Calculated properties

Calculations on Sb2Si3S6 in P-1 with a fit to the RPA's screening (on r2SCAN's bands) yield an inverse range of the screening of 1.19 Å⁻¹.